Formula  Symmetry  Case  Functional  Remark  Diffusion barrier in the (001) plane without zero-point correction [eV]  E_m in the (001) plane (incl. r2SCAN ZPE) [eV]
hexagonal AlNTi₂  P6₃/mmc, no. 194  diffusion of interstitial chlorine  PBEsol on rescaled r2SCAN geometries  not checked against measurements  1.32  1.30
ZrB2  P6/mmm  C migration by the interstitial mechanism, on the way C takes a site of B and pushes that atom out  PBEsol on rescaled r2SCAN geometries  not checked against measurements  1.19  1.13